Calculated properties

SevenNet-l3i5 (machine-learned potential) gives BaAsP (P6/mmm) (m/n superlattice, m = 1, n = 1) an average volume per atom of 27.8 Å³/atom.
GW (G0W0@PBE) predicts that Ti₂Pt₂SiGe (P4̄m2) (m/n superlattice, m = 1, n = 1) has a computed band-gap energy of 1.30 eV.
WC gives LaCeCl6 (P-6) a net spin moment of 0.12 Bohr magnetons per atom.
GGA-PBEsol predicts that HfTaNbC₃ (P3m1) has a ΔE_f of -0.80 eV atom⁻¹.
GGA-PBE predicts that In2Ga2P2SbAs (Pmm2) (2 + 2 superlattice) has a computed band-gap energy of 0.00 eV.
GLLB-SC predicts that Pb₃CdSe₄ (C2/m) has a computed band-gap energy of 1.53 eV.
DFT-LDA gives a 2D slab of NbSSe (parallel bilayer, Se-on-Nb stacking) (remark: doubtful) an electron work function of 6.10 eV.
MACE-MPA-0 (machine-learned potential) predicts that PbSiCSn (Pmn2₁) has a ΔE_f of 0.20 eV atom⁻¹.
r²SCAN predicts that chalcopyrite CdGeAs2 (I-42d) has an average volume per atom of 25.3 Å³/atom.
DFT-LDA predicts that a 2D slab of zirconium(IV) sulfide has a ΔE_f of -1.70 eV atom⁻¹.
MACE-MPA-0 (machine-learned potential) predicts that ordered In₀.₅Al₀.₅N (Pmc2₁) has an average volume per atom of 13.0 Å³/atom.
PBE0@PBE predicts that a 2D slab of BiSbSe₂Te (double layer, interlayer rotation 180°, Se–Se eclipsed across the interface) (remark: doubtful) has an ionization potential of 5.97 eV.
r²SCAN gives In₂Ga₄AsPSb₄ (P3m1) (m/n superlattice, m = 1, n = 1) (remark: doubtful: the gap is so narrow that the bands may be inverted) a hole effective mass m_h* harmonically averaged over directions of 0.068 m0.
HSE gives a 2D slab of BiSbSeTe₂ (parallel bilayer, Te-on-Se stacking) (remark: doubtful) an ionization potential of 5.02 eV.
GGA-PBE predicts that ZrTiN2 (P4/mmm) (1 + 1 superlattice) has an average volume per atom of 11.0 Å³/atom.
HSE gives a 2D slab of MoSeTe (parallel bilayer, Te-on-Mo stacking) a computed band-gap energy of 1.12 eV.